Calculations on a Si atom (in SiH3; bonded to 3 H, and to O of the surface) of the adsorbed product of the step O-H* + SiH3(NiPr2) → O-SiH3* + HNiPr2 on amorphous Al2O3 with 7.2 OH per nm² (coverage 0.90 per nm²) with HSE06 ΔSCF on r2SCAN+rVV10 geometries (remark: not checked against measurements; one small patch, and a learned potential made the glass; the surface is metastable, as it has a lower form; the product may have lower forms) yield a Si 2p3/2 photoelectron binding-energy shift ΔE$_b$, taking Si bonded to 3 H and N in gaseous SiH$_3$(NiPr$_2$) as zero of -0.35 eV.